compound; space group; case; functional; CBM depth below vacuum [eV]
tin selenide (Sn₃Se₄); C2/m; (110)-oriented surface, 11.5 Å thick; MS-B86bl; 4.70
(11-20)-oriented CsO₃Br surface; R3m; 6.4 Å thick; HSE06; 1.01